Simulation summary

1. Bi2SiO5 in Cmc21, Mg on Si's site: r2SCAN, against HSE06's band edges defect's deepest level, from the nearer band edge 0.90 eV
2. scheelite SrWO4 in I41/a: fully quasi-harmonic phonons in HSE06 (with r2SCAN's k-mesh correction) mean linear thermal expansion at 300 K in the full quasi-harmonic approximation by HSE06 15.0 10⁻⁶/K; vs measured: linear thermal expansion coefficient = 27.3 10⁻⁶/K (scheelite, single crystal, along c)
3. Zr4BN2 in Cmmm, no. 65, (201)-oriented surface: r2SCAN (remark: on (201), next to B and Zr) barrier to splitting adsorbed H2 in r2SCAN 0.24 eV, transition-state energy for splitting H2 in r2SCAN -0.06 eV, energy of H2's fragments side by side in r2SCAN -1.26 eV
4. Hg2SeS in R3m, no. 160: r2SCAN+rVV10 volume 27.3 Å³/atom
5. HfNb3 in Immm, no. 71, (013)-oriented surface: r2SCAN work function 3.64 eV
6. TiCoB3 in Cmcm, (010) surface, no spin: r2SCAN surface energy 2.85 J/m2
7. BaCu2Ga in R-3m, no. 166, (10-14)-oriented surface: r2SCAN surface energy 0.79 J/m2
8. Ti7Re(CO3)16 in P-1, no. 2: r2SCAN density 2.95 g/cm³, energy above competing phases 62 meV/atom, cohesive energy 6.03 eV/atom